Calculated properties

1. CsLu3Cu2Te6 (P-3m1): r²SCAN+rVV10 formation enthalpy -1.13 eV per atom
2. Gd2 O5 Zr1 (Cmcm): HSE06 static dielectric constant κ 12.8
3. Cs2 Ge1 Te4 (Pnma): HSE06 computed E_gap 1.01 eV
4. Mg1 O6 Ta2 (Pbcn): PBE0 magnetization M 0.00 μB/atom
5. B1 Hf2 N1(010) surface (Cmcm): RPBE RPBE-calculated hydrogen adsorption energy ΔE_H* -0.708 eV
6. La1 Li1 O8 W2 (P-1), substitutional Nb on the W site: the study of a defect (r²SCAN, along one configuration coordinate) Huang–Rhys parameter S of the defect center 29.7, room-temperature linewidth of the acceptor emission band 0.754 eV
7. Ge3 Mg2 O8 (C2/m): TASK computed difference between the minimum direct gap and the fundamental gap with the TASK functional 0.31 eV
8. N3 Pb1 Y4 (P63/mmc): r2SCAN D_calc 7.03 g/cm³, decomposition energy ΔE_d (compound minus competing phases) 17 meV atom⁻¹, crystal binding energy relative to isolated atoms 5.83 eV per atom, total DOS at the Fermi energy 0.16 per eV per atom
9. Cd4 Te5 Zn1 (I-4m2): the study of doping limits (r²SCAN+rVV10, against HSE06's band edges) depth of the n-type pinning level below the bottom of the conduction band -0.12 eV, p-type Fermi-level pinning energy above the valence-band maximum -0.31 eV
10. KNa3Ga4Se6 (C2/m), start: r²SCAN, carriers: electrons: G0W0 from r²SCAN G0W0 electron effective mass along the lightest direction 0.22 m_e, G0W0 electron effective mass along the heaviest direction 0.34 m_e, assured electron density-of-states effective mass (G0W0) 0.24 m_e, N_v*K* (electrons, G_0W_0) 1, assured electron Fermi-surface complexity factor N_v*K* at the G₀W₀ level 1
11. MoSeS (Pnma): r²SCAN+D4, for its lowest face specific surface energy 0.16 J m⁻², E_vac − E_VBM for this surface 5.47 eV
12. SrRh2B2 (Fddd): PBEsol D_calc 7.07 g/cm³, decomposition energy ΔE_d (compound minus competing phases) -11 meV atom⁻¹, total DOS at the Fermi energy 0.19 per eV per atom
13. B2 O6 Pb3(0001) surface (R-3): r²SCAN+rVV10 ionization potential 4.46 eV
14. Ca4Bi6O13 (Amm2), interstitial Ni: the study of a defect (r²SCAN, against HSE06's band edges) defect formation energy E_f (E_F at midgap, most favorable chemical potentials) 0.97 eV, interstitial E_f at E_F = E_g/2 (elemental chemical potential) 0.87 eV
15. Mg1 Te5 Zn4 (P3m1), substitutional As on the Te site: the study of a defect (r²SCAN+rVV10, along one configuration coordinate) full width at half-maximum (FWHM) of the defect-related PL band at 300 K 0.36 eV, Huang–Rhys parameter S of the defect center 13.4
16. Ag1 As2 Pr1(112) surface (P4/nmm): RPBE RPBE-calculated hydrogen adsorption energy ΔE_H* -0.05 eV
17. B24 O48 Sc7 Zr1 (P1): r2SCAN (remark: the magnetic order is undecided) max. atomic moment 0.36 Bohr magnetons, μ_0M 0.01 T, energy by which FM order is favored over the best competing order 0.0 meV per magnetic atom
18. Au2 S2 Si1 Te1 (Fmmm): r²SCAN+rVV10 computed E_gap 0.85 eV
19. Fe4CoGa2 (R-3m): r2SCAN magnetization M 1.63 μB/atom
20. Co1 O8 P2 Sn1 (P21/m): r²SCAN+U magnetization M 0.00 μB/atom
21. Br32 Ga8 Ge3 Pd1 (C2/m): HSE06+D3 D_calc 4.20 g/cm³, decomposition energy ΔE_d (compound minus competing phases) 44 meV atom⁻¹
22. Mg1 O5 Zn4 (P3m1): r²SCAN+rVV10 D_calc 5.17 g/cm³, decomposition energy ΔE_d (compound minus competing phases) 26 meV atom⁻¹, crystal binding energy relative to isolated atoms 4.17 eV per atom
23. Cu1 Mg3 Pd1 (P213): r²SCAN+rVV10 Wulff-averaged surface energy 1.189 J m⁻², surface area fraction of the dominant form on the equilibrium crystal shape 30 %, equilibrium morphology flatness 1, elongation of the equilibrium crystal shape 1, Wulff shape sphericity Ψ 0.98, formation energy ΔE_f for a 5 nm crystallite -0.104 eV per atom
24. Ag1 Br3 Hg1(023) surface (P21/m): r²SCAN+D4 (remark: perhaps lowered by a distortion) γ_surf 0.24 J m⁻²
25. Bi5 La1 O9(010) surface (Cm): band alignment in G0W0 (on r²SCAN's bands) (remark: a learned potential puts a cut that couldn't be used 0.21 J/m² lower; the crystal distorts in a learned potential) ionization energy (G0W0) 5.30 eV, G0W0 electron affinity 3.09 eV, conduction-band margin for H₂ generation at pH 7 from one-shot GW 0.94 eV, G0W0 driving force for oxygen evolution at pH 7 0.04 eV, limiting overpotential available for splitting neutral water at the most stable facet from one-shot GW 0.04 eV
26. SrLaGa3O7 (Cmm2): HSE06 computed direct gap E_g^dir 5.04 eV
27. Al1 Ge1 P1 (P3m1): HSE06 computed direct gap E_g^dir 1.81 eV
28. Ag1 S3 Ta1 (Cmcm): r2SCAN D_calc 6.87 g/cm³, decomposition energy ΔE_d (compound minus competing phases) 12 meV atom⁻¹, crystal binding energy relative to isolated atoms 4.71 eV per atom; vs observed: Ag1 S3 Ta1 (phase not stated): density = 6.82 g/cm³ (orthorhombic, layered)
29. Sr4PtO6 (R-3c): r²SCAN+rVV10 magnetization M 0.00 μB/atom
30. Cr1 F6 Rb1 (R-3): r²SCAN+U D_calc 3.49 g/cm³, decomposition energy ΔE_d (compound minus competing phases) -53 meV atom⁻¹
31. Ge15 Mn1 O48 Sr16 (Fm-3m): r²SCANh D_calc 6.32 g/cm³, decomposition energy ΔE_d (compound minus competing phases) 77 meV atom⁻¹
32. O2 Ra1 Sr1 (R-3m): r2SCAN average volume per atom 20.2 A^3/atom